Formula	Symmetry	Case	Method	Remark	Average electron effective mass [mₑ]
Ga₇AlS₈	P3m1	(0001)-plane biaxial strain: +2%	r2SCAN+D3(BJ)	-	0.61
MgSn₂Se₂Te	Fmm2	-	OFR2	doubtful	0.19
MgPbSnTe₃	P3m1	-	BEEF-vdW	doubtful: the gap is so narrow that the bands may be inverted	0.23
C6H8N10O10	P-1	-	r2SCAN+D3(BJ)	doubtful: the cell isn't fully relaxed	4.41